According to DFT-HSE06, a (110)-oriented surface of HfNbMn2 (space group #225) (4.3 Å film) (remark: doubtful) has a work function of 4.03 eV.

According to BEEF-vdW, a (001)-oriented surface of Ag4SnSe5 (space group #87) (10.9 Å film) has a work function of 5.07 eV.

According to DFT (LDA), a (010)-oriented surface of MnNi5 (space group #65) (5.2 Å film) has a work function of 4.82 eV.

At the DFT-r2SCAN level, a (101)-oriented surface of NiAlNO (space group #129) (12.5 Å film) shows a work function of 4.12 eV.

According to DFT-HSE06, a (0001)-oriented surface of AuCu2Sn4 (space group #166) (8.9 Å film) (remark: doubtful) has a work function of 4.43 eV.

According to DFT-HSE06, the (10-10) surface of BaGa5 (space group P6/mmm) (7.9 Å film) has a work function of 4.03 eV.

At the DFT-PBEsol level, a (010) thin film of TiNiCu2 (about 8 Å thick (on the ordered crystal's own axes), with Pt for the outermost Cu) (remark: doubtful: the cells may differ in a second way, such as a distortion that only some of them made, so their differences needn't come from the stated change) shows a work function of 4.84 eV.

According to DFT-r2SCAN, a (10-10)-oriented surface of Ca3IrIn3Ge2 (space group #189) (12.6 Å film) has a work function of 3.15 eV.

At the r2SCAN+SOC level, a (100)-oriented surface of NbRuAu (space group #63) (9.2 Å film) shows a work function of 4.15 eV.

At the DFT-HSE06 level, a (110)-oriented surface of Ca5PdAu4 (space group #123) (10.0 Å film) shows a work function of 2.79 eV.

According to HISS, a (001)-oriented surface of Pt3Sn2 (space group #62) (8.8 Å film) has a work function of 5.05 eV.

According to DFT (LDA), a (101) thin film of ScAgAs2 (about 11 Å thick (on the ordered crystal's own axes), with Li for the outermost Ag) has a work function of 3.39 eV.

According to DFT (LDA), a (0001)-oriented surface of TiZn3 (space group #194) (4.3 Å film) has a work function of 4.67 eV.

According to BEEF-vdW, a (110) film of VMnAl2 (about 12 Å thick) (remark: doubtful) has a work function of 4.76 eV.

According to r2SCAN+rVV10, a (101)-oriented surface of TiZn (space group #123) (13.5 Å film) has a work function of 4.47 eV.

At the DFT-r2SCAN level, the (10-10) surface of La3ZnAl3Si2 (space group P-62m) (12.5 Å film) shows a work function of 2.41 eV.

At the DFT-HSE06 level, the (100) surface of CaHfIr (space group P4/nmm) (9.0 Å film) shows a work function of 3.23 eV.

At the optB88-vdW level, a (110)-oriented surface of Y2CuGa (space group #225) (12.3 Å film) shows a work function of 3.71 eV.

At the HISS level, the (100) surface of Ba3Al4 (space group Immm) (11.4 Å film) shows a work function of 2.68 eV.

At the DFT (LDA) level, a (101)-oriented surface of MgTi (space group #129) (8.2 Å film) shows a work function of 3.62 eV.

According to DFT-PBEsol, a (110) film of Ta8Zn (about 14 Å thick, with Zr for the outermost Ta) has a work function of 4.43 eV.

At the WC level, the (100) surface of FeCo5Ni2 (space group I4/mmm) (8.7 Å film) shows a work function of 4.32 eV.

According to r2SCAN+D3(BJ), a (11-20)-oriented surface of Cu3Al4 (space group #166) (4.2 Å film) has a work function of 4.49 eV.

At the DFT-r2SCAN level, a (010)-oriented surface of La2PdIn2 (space group #12) (8.0 Å film) shows a work function of 2.93 eV.